According to r2SCAN, ordered Ga₀.₅Al₀.₅Cl₂ (Pnna) has a magnetic moment of 0.00 μB/atom.